First-principles data

Task: estimate the HISS result for Ca4Ag3AuPb8 in I-42m (remark: doubtful: it includes the strain energy of another functional's geometry).
Answer: E_mix (ref. CaAgPb2 and CaAuPb2, both P4/nmm) -1.855 meV atom⁻¹